Task: estimate the r2SCAN meta-GGA result for calcium hafnium zirconium phosphide (Ca2HfZrP4) (P2/m).
Answer: energy of formation -1.5 eV/atom

Q: What does r2SCAN meta-GGA give for Sr6InGe2 (Immm)?
A: The energy of formation is -0.5 eV/atom.

Q: What does r2SCAN+rVV10 give for lithium barium mercury antimonide (Li3Ba2HgSb4) (P-4m2)?
A: The energy of formation is -0.9 eV/atom.

Task: estimate the r2SCAN meta-GGA result for sodium titanium tungsten oxide (Na2TiWO6) (P4mm).
Answer: energy of formation -2.6 eV/atom